{"formula": "(101)-oriented tetragonal Ta4FePt surface", "sg": "P4/mcc", "case": "5.9-Å-thick slab", "xc": "EAM (force field)", "γ_surf [J m⁻²]": 2.22}
{"formula": "CaRh2Al2", "sg": "P4/nmm", "case": "(100) surface, 8.5 Å film", "xc": "r2SCAN meta-GGA", "γ_surf [J m⁻²]": 1.51}
{"formula": "(100)-oriented tetragonal TiRh2Al surface", "sg": "I4/mmm", "case": "4.1-Å-thick slab", "xc": "HSE06 hybrid DFT", "remark": "doubtful: it includes the strain energy of another functional's geometry", "γ_surf [J m⁻²]": 2.32}
{"formula": "(100)-oriented tetragonal Zr4RhGa surface", "sg": "I422", "case": "16.6-Å-thick slab", "xc": "r2SCAN meta-GGA", "γ_surf [J m⁻²]": 1.95}
{"formula": "(100)-oriented tetragonal HfZn8 surface", "sg": "I4/mmm", "case": "8.3-Å-thick slab", "xc": "r2SCAN+SOC", "γ_surf [J m⁻²]": 1.05}
{"formula": "(10-10)-oriented trigonal Ba2MgF6 surface", "sg": "P-3m1", "case": "14.9-Å-thick slab", "xc": "r2SCAN meta-GGA", "γ_surf [J m⁻²]": 0.71}
{"formula": "(10-10)-oriented hexagonal Ti4In3 surface", "sg": "P6_3/m", "case": "13.8-Å-thick slab", "xc": "r2SCAN meta-GGA", "γ_surf [J m⁻²]": 1.81}
{"formula": "(110)-oriented monoclinic V9Mo2 surface", "sg": "C2/m", "case": "7.9-Å-thick slab", "xc": "DFT (PBEsol)", "γ_surf [J m⁻²]": 3.05}